DFT results

When the reaction [C2H3O2]* + HfCl4 → Cl* + [C2H3O2]HfCl3 at a full inhibitor layer of acetic acid (bound by AcOH + OH* → C2H3O2* + H2O; 3.4 per nm²) on amorphous SiO₂ surface bearing 4.1 OH groups per nm² (1.45 nm² slab cell, gas phase at 10 Pa) is calculated with transition-state theory on rev-vdW-DF2//r2SCAN+rVV10 (remark: not checked against measurements; an unconfirmed saddle; one patch of a glass that a learned potential made; the separated products may be too high; the slab has a lower form; with estimated vibrations), the log10 of the net rate per site in s⁻¹, ignoring competing reactions (150 °C) is -2.0, the log10 of the net rate per site in s⁻¹, ignoring competing reactions (250 °C) is -1.7 and the log10 of the net rate per site in s⁻¹, ignoring competing reactions (350 °C) is -1.5.

We ran r2SCAN+rVV10 on one K atom on free-standing monolayer 1H-MoS2 with two S vacancies, one in each face and as close as they can be (where it lands) and found that its Bader charge of K is 0.89 e, its Hirshfeld moment of K is 0.01 μB, its net spin moment is 1 μB and its shortest K-Mo distance is 3.72 Å.

We ran ωB97M(2)//PBE0-D3(BJ) on the gas-phase reaction Sc(Me-amd)Cp2 → Sc(Me-amd)Cp + Cp (Me-amd: N,N'-dimethylacetamidinate) (remark: not checked against measurements) and found that its reaction enthalpy at 298 K is 418.4 kJ/mol.

When the ligand transfer F* + SOCl2 → Cl* + SOFCl, which hands Cl to a top Zn atom (originally bonded to 4 F and 1 O) on fluorinated wurtzite ZnO(10-10), with 11.9 F per nm² (1.34 nm² cell) is calculated with r2SCAN+rVV10 (remark: the product has a lower form; the surface is metastable, as it has a lower form), the length of the new Cl-Zn bond in the product is 2.61 Å.